TmAgTe2 (space group P-3m1) / r2SCAN+rVV10 shifted to the HSE06 gap (remark: 4f levels left out) / calculated optical absorption onset relative to Eg 0.71 eV / photon energy at which the direct absorption coefficient reaches 10 μm⁻¹ 2.05 eV / direct absorption coefficient at 589 nm 14 per μm / limiting efficiency of a 0.5-micrometre-thick solar cell based on the direct absorption spectrum 13.7 %
Tl2MgUSe4 (space group P2/m) / r2SCAN+rVV10 shifted to the HSE06 gap / calculated optical absorption onset relative to Eg 0.48 eV / photon energy at which the direct absorption coefficient reaches 10 μm⁻¹ 2.58 eV / direct absorption coefficient at 589 nm 0.59 per μm / limiting efficiency of a 0.5-micrometre-thick solar cell based on the direct absorption spectrum 15.3 %
Sr3BiAs (space group P21/c) / r2SCAN+rVV10 shifted to the HSE06 gap / calculated optical absorption onset relative to Eg 0.31 eV / photon energy at which the direct absorption coefficient reaches 10 μm⁻¹ 1.79 eV / direct absorption coefficient at 589 nm 27 per μm / limiting efficiency of a 0.5-micrometre-thick solar cell based on the direct absorption spectrum 22.6 %
AgBi3O6 (space group P21/c) / r2SCAN shifted to the HSE06 gap / calculated optical absorption onset relative to Eg 0.08 eV / photon energy at which the direct absorption coefficient reaches 10 μm⁻¹ 2.51 eV / direct absorption coefficient at 589 nm 0.00 per μm / limiting efficiency of a 0.5-micrometre-thick solar cell based on the direct absorption spectrum 15.3 %
VAsO4 (space group Pnna) / r2SCAN shifted to the HSE06 gap / calculated optical absorption onset relative to Eg 0.38 eV / photon energy at which the direct absorption coefficient reaches 10 μm⁻¹ 3.07 eV / direct absorption coefficient at 589 nm 0.00 per μm / limiting efficiency of a 0.5-micrometre-thick solar cell based on the direct absorption spectrum 4.8 %
RuNiLiNa3O6 (space group C2) / r2SCAN+U shifted to the HSE06 gap / calculated optical absorption onset relative to Eg 0.09 eV / photon energy at which the direct absorption coefficient reaches 10 μm⁻¹ 2.46 eV / direct absorption coefficient at 589 nm 0.00 per μm / limiting efficiency of a 0.5-micrometre-thick solar cell based on the direct absorption spectrum 12.6 %
CsLiCd3O4 (space group Cm) / r2SCAN shifted to the HSE06 gap / calculated optical absorption onset relative to Eg 0.03 eV / photon energy at which the direct absorption coefficient reaches 10 μm⁻¹ 3.10 eV / direct absorption coefficient at 589 nm 0.00 per μm / limiting efficiency of a 0.5-micrometre-thick solar cell based on the direct absorption spectrum 16.0 %
Sn5S2Br6 (space group C2/m) / r2SCAN+rVV10 shifted to the HSE06 gap / calculated optical absorption onset relative to Eg 0.55 eV / photon energy at which the direct absorption coefficient reaches 10 μm⁻¹ 2.94 eV / direct absorption coefficient at 589 nm 0.037 per μm / limiting efficiency of a 0.5-micrometre-thick solar cell based on the direct absorption spectrum 10.7 %